Simulation summary

Q: What does SevenNet-l3i5 (machine-learned potential) give for La<sub>3</sub>CrAl<sub>3</sub>Ge<sub>2</sub> (P-62m, No. 189)?
A: The elastic constant C44 is 45.83 GPa, the Poisson's ratio (Hill average) is 0.311, the longitudinal speed of sound in a polycrystal is 4.415 km/s, the transverse speed of sound in a polycrystal is 2.314 km/s and the elastic Debye temperature is 273.3 K.

Task: estimate the MACE-MPA-0 (machine-learned potential) result for Zr<sub>4</sub>CrZn<sub>3</sub> (P4/mmm, No. 123).
Answer: elastic constant C44 51.50 GPa, Poisson's ratio (Hill average) 0.316, longitudinal speed of sound in a polycrystal 4.786 km/s, transverse speed of sound in a polycrystal 2.481 km/s and elastic Debye temperature 314.0 K

Q: What does SevenNet-l3i5 (machine-learned potential) give for LaYSb (P4/nmm, No. 129)?
A: The elastic constant C44 is 10.68 GPa, the Poisson's ratio (Hill average) is 0.373, the longitudinal speed of sound in a polycrystal is 3.603 km/s, the transverse speed of sound in a polycrystal is 1.623 km/s and the elastic Debye temperature is 173.5 K.

Q: What does PET-OMat-S (machine-learned potential) give for Co<sub>2</sub>Ni<sub>3</sub>Si<sub>10</sub> (I4/mmm, No. 139)?
A: The elastic constant C44 is 62.02 GPa and the Poisson's ratio (Hill average) is 0.354.

Task: estimate the PET-MAD-S 1.6 (machine-learned potential) result for Rh2AgGa2 (P4/mbm).
Answer: elastic constant C44 65.91 GPa, Poisson's ratio (Hill average) 0.344, longitudinal speed of sound in a polycrystal 4.731 km/s, transverse speed of sound in a polycrystal 2.308 km/s and elastic Debye temperature 315.3 K

Q: What does PET-OMat-S (machine-learned potential) give for Ti<sub>2</sub>Co<sub>3</sub>Al<sub>2</sub> (R3m, No. 160)?
A: The elastic constant C44 is 31.44 GPa, the Poisson's ratio (Hill average) is 0.404, the longitudinal speed of sound in a polycrystal is 5.301 km/s, the transverse speed of sound in a polycrystal is 2.128 km/s and the elastic Debye temperature is 301.5 K.

Task: estimate the PET-OMAD-S (machine-learned potential) result for SrCaAg<sub>2</sub>As<sub>2</sub> (P-3m1, No. 164).
Answer: elastic constant C44 27.54 GPa, Poisson's ratio (Hill average) 0.263, longitudinal speed of sound in a polycrystal 4.010 km/s, transverse speed of sound in a polycrystal 2.274 km/s and elastic Debye temperature 265.6 K

Task: estimate the MACE-MPA-0 (machine-learned potential) result for La2AsTe (P4/mmm).
Answer: elastic constant C44 19.89 GPa, Poisson's ratio (Hill average) 0.266, longitudinal speed of sound in a polycrystal 4.068 km/s, transverse speed of sound in a polycrystal 2.296 km/s and elastic Debye temperature 240.1 K

Task: estimate the MACE-MPA-0 (machine-learned potential) result for La<sub>3</sub>MnGaS<sub>7</sub> (P6<sub>3</sub>, No. 173) (remark: not the ground state).
Answer: elastic constant C44 31.97 GPa, Poisson's ratio (Hill average) 0.282, longitudinal speed of sound in a polycrystal 4.258 km/s, transverse speed of sound in a polycrystal 2.347 km/s and elastic Debye temperature 272.7 K

Task: estimate the MACE-MPA-0 (machine-learned potential) result for Fe<sub>3</sub>AlGe (R-3m, No. 166).
Answer: elastic constant C44 46.56 GPa, Poisson's ratio (Hill average) 0.283, longitudinal speed of sound in a polycrystal 5.310 km/s, transverse speed of sound in a polycrystal 2.922 km/s and elastic Debye temperature 408.9 K

Q: What does PET-MAD-S 1.6 (machine-learned potential) give for FrNa<sub>2</sub>AsS<sub>4</sub> (I-42m, No. 121)?
A: The elastic constant C44 is 2.28 GPa, the Poisson's ratio (Hill average) is 0.389, the longitudinal speed of sound in a polycrystal is 3.069 km/s, the transverse speed of sound in a polycrystal is 1.310 km/s and the elastic Debye temperature is 142.6 K.

Q: What does MACE-MPA-0 (machine-learned potential) give for La<sub>2</sub>Y<sub>2</sub>Ge<sub>2</sub>O (I4/mmm, No. 139)?
A: The elastic constant C44 is 25.05 GPa, the Poisson's ratio (Hill average) is 0.233, the longitudinal speed of sound in a polycrystal is 4.332 km/s, the transverse speed of sound in a polycrystal is 2.555 km/s and the elastic Debye temperature is 290.2 K.